DFT results

DFT-r2SCAN gives tetragonal AuInBi (P4/nmm, tetragonal) a formation energy from the elements of -0.12 eV/atom.
r²SCAN+D3(BJ) predicts that tetragonal KNaTe (P4/nmm, tetragonal) has a formation energy from the elements of -1.22 eV/atom.
DFT-r2SCAN predicts that tetragonal VMoC (I-4m2, tetragonal) has a formation energy from the elements of -0.26 eV/atom.
DFT-r2SCAN gives BaAlSi (P-6m2) a formation energy from the elements of -0.47 eV/atom.
DFT-PBEsol gives TiMo2Pt (P42/mmc) a formation energy from the elements of -0.34 eV/atom.
DFT-PBEsol gives CaAu5 (F-43m) a formation energy from the elements of -0.40 eV/atom.
PBE+D3 gives Rb4I3Cl (Pm-3m) a formation energy from the elements of -1.88 eV/atom.
In the lab, InN (P63mc) shows a formation enthalpy of -4.2 kcal/mol (298 K). DFT-r2SCAN predicts that B1 InN has a formation energy from the elements of 0.07 eV/atom.
DFT-PBEsol gives Ni2Ga3 (P-3m1) a formation energy from the elements of -0.46 eV/atom.
PET-OMAD-S (machine-learned potential) gives cubic Hf3Ge (Pm-3n, cubic) a formation energy from the elements of -0.30 eV/atom.
DFT-PBEsol predicts that HfNb2C (P63/mmc) has a formation energy from the elements of -0.34 eV/atom.
DFT (LDA) predicts that hexagonal TiWN2 (P-6m2, hexagonal) has a formation energy from the elements of -1.70 eV/atom.
DFT-PBEsol gives L11 PtAg a formation energy from the elements of -0.05 eV/atom.
DFT-PBE gives AgRu3 (I4/mmm) a formation energy from the elements of 0.55 eV/atom.
PET-OMat-S (machine-learned potential) gives tetragonal IrPtAg2 (P4/mmm, tetragonal) a formation energy from the elements of 0.31 eV/atom.
DFT (LDA) gives tetragonal PtAlCu2 (I-4m2, tetragonal) (remark: doubtful: it includes the strain energy of another functional's geometry) a formation energy from the elements of -0.48 eV/atom.